Simulation summary

At the r2SCAN meta-GGA level, CaMn4O5 (space group R-3m) shows a magnetisation μ_0M computed with the r²SCAN functional of 0.00 T. At the r2SCAN meta-GGA level, MnWF5 (space group I-4) shows a magnetisation μ_0M computed with the r²SCAN functional of 0.00 T. According to r2SCAN meta-GGA, Rb2NaCrF6 (space group Fm-3m) has a magnetisation μ_0M computed with the r²SCAN functional of 0.24 T. According to r2SCAN meta-GGA, BaMgMnBi2 (space group I-4m2) has a magnetisation μ_0M computed with the r²SCAN functional of 0.00 T. According to r2SCAN meta-GGA, HgMnBr4 (space group R-3m) has a magnetisation μ_0M computed with the r²SCAN functional of 0.35 T. According to r2SCAN meta-GGA, Rb2LiCrBr6 (space group P-3m1) has a magnetisation μ_0M computed with the r²SCAN functional of 0.00 T. At the r2SCAN meta-GGA level, cubic Laves phase TaCo2 shows a magnetisation μ_0M computed with the r²SCAN functional of 0.95 T. According to r2SCAN meta-GGA, Mn2WF7 (space group P-1) has a magnetisation μ_0M computed with the r²SCAN functional of 0.00 T. At the r2SCAN meta-GGA level, LiRuO3 (space group R-3) shows a magnetisation μ_0M computed with the r²SCAN functional of 0.00 T. At the r2SCAN meta-GGA level, cubic rubidium hexafluoromanganate(IV) shows a magnetisation μ_0M computed with the r²SCAN functional of 0.23 T. At the r2SCAN meta-GGA level, TlCrS2 (space group R3m) shows a magnetisation μ_0M computed with the r²SCAN functional of 0.42 T. According to r2SCAN meta-GGA, RbCrF4 (space group P4/mmm) has a magnetisation μ_0M computed with the r²SCAN functional of 0.00 T. According to r2SCAN meta-GGA, α″-Fe8N has a magnetisation μ_0M computed with the r²SCAN functional of 2.43 T. At the r2SCAN meta-GGA level, FeIBrF (space group P-4m2) shows a magnetisation μ_0M computed with the r²SCAN functional of 0.00 T. At the r2SCAN meta-GGA level, Rb3CrI5Cl (space group Amm2) shows a magnetisation μ_0M computed with the r²SCAN functional of 0.00 T. At the r2SCAN meta-GGA level, CsMnReCl7 (space group P3m1) shows a magnetisation μ_0M computed with the r²SCAN functional of 0.00 T. According to r2SCAN meta-GGA, FeCo2Ir2 (space group R-3m) has a magnetisation μ_0M computed with the r²SCAN functional of 0.19 T. According to r2SCAN meta-GGA, TlFeF4 (space group P4/mbm) has a magnetisation μ_0M computed with the r²SCAN functional of 0.00 T. According to r2SCAN meta-GGA, FeOsCl8 (space group P2/c) has a magnetisation μ_0M computed with the r²SCAN functional of 0.00 T. According to r2SCAN meta-GGA, Sr2MnI4F2 (space group P-4m2) has a magnetisation μ_0M computed with the r²SCAN functional of 0.00 T. According to r2SCAN meta-GGA, HfMnSi (space group Pnma) has a magnetisation μ_0M computed with the r²SCAN functional of 0.00 T. According to r2SCAN meta-GGA, KOsCl6 (space group F-43m) has a magnetisation μ_0M computed with the r²SCAN functional of 0.00 T. According to r2SCAN meta-GGA, Rb2ReI2Br4 (space group I4/m) has a magnetisation μ_0M computed with the r²SCAN functional of 0.00 T. At the r2SCAN meta-GGA level, MnTcI2Cl4 (space group C2) shows a magnetisation μ_0M computed with the r²SCAN functional of 0.00 T. According to r2SCAN meta-GGA, ThCo2 (space group P6/mmm) has a magnetisation μ_0M computed with the r²SCAN functional of 0.00 T. At the r2SCAN meta-GGA level, Sr2MnZrO6 (space group Fm-3m) shows a magnetisation μ_0M computed with the r²SCAN functional of 0.00 T. According to r2SCAN meta-GGA, VTcCl6 (space group R3) has a magnetisation μ_0M computed with the r²SCAN functional of 0.00 T. At the r2SCAN meta-GGA level, Ca3FeRhO6 (space group R-3c) shows a magnetisation μ_0M computed with the r²SCAN functional of 0.00 T. According to r2SCAN meta-GGA, MnReF6 (space group C2/m) has a magnetisation μ_0M computed with the r²SCAN functional of 0.19 T. At the r2SCAN meta-GGA level, Ta2MnFe (space group P4/mmm) shows a magnetisation μ_0M computed with the r²SCAN functional of 0.18 T. According to r2SCAN meta-GGA, NaCa3RuO6 (space group R-3c) has a magnetisation μ_0M computed with the r²SCAN functional of 0.00 T. At the r2SCAN meta-GGA level, rubidium tetrafluoroferrate(III) (space group P4/mmm) shows a magnetisation μ_0M computed with the r²SCAN functional of 0.00 T.